Calculated properties

r²SCAN+rVV10 gives NaTaOCl4 (C2) an atomic volume of 22 Å3/atom. r²SCAN predicts that Pt₂Co (No. 139) has a bulk modulus B_0 of 239 GPa. the study of adsorption in HSE06 (starting from r²SCAN's structures) predicts that the (001) surface of Mn17O4(AsO6)2(AsO4)4 (P-1) (slab: large) has a ΔE_H* (HSE06) of -1.23 eV. r²SCAN predicts that Ca2AlTaO6 (P21/c) has a calculated density of 5.76 g/cc, a formation energy ΔE_cp relative to the most competing phases of -31 meV atom⁻¹ and a cohesive energy of 6.64 eV per atom. r²SCAN+rVV10 gives Al₃InSb₄ (No. 31) a modulus of elasticity in shear of 29 GPa and an elastic modulus of 74 GPa. HSE06 gives Cd4TaNb3O14 (R-3m) a calculated lowest direct bandgap of 4.02 eV. r²SCAN predicts that TaHfLaSrO₇ (No. 74) has a calculated density of 7.53 g/cc, a formation energy ΔE_cp relative to the most competing phases of -12 meV atom⁻¹ and a cohesive energy of 7.23 eV per atom. r²SCAN predicts that NbZrBaRbO₆ (No. 216) has a magnetic moment of 0.0 Bohr magnetons per atom. r²SCAN predicts that Ti₇Al₂O₁₅ (No. 12) has a calculated density of 4.17 g/cc, a formation energy ΔE_cp relative to the most competing phases of 5 meV atom⁻¹, a cohesive energy of 6.70 eV per atom and a density of states at the Fermi level of 0.28 per eV per atom. r²SCAN gives Sr10O(PO4)6 (P-6) a magnetic moment of 0.0 Bohr magnetons per atom. r²SCAN predicts that orthorhombic calcium metatantalate has an elongation of the Wulff polyhedron of 1.01, a flatness of the equilibrium crystal habit of 1.14, a relative area of the most exposed facet family in the Wulff construction of 47 %, a mean specific surface energy of the Wulff polyhedron of 1.10 J m⁻², a formation energy ΔE_f for a 5 nm crystallite of -3.178 eV per atom and an ECS sphericity of 0.91. r²SCAN gives Ga₂ZnGeN₄ (No. 121) a calculated density of 6.10 g/cc, a formation energy ΔE_cp relative to the most competing phases of 6 meV atom⁻¹ and a cohesive energy of 4.26 eV per atom.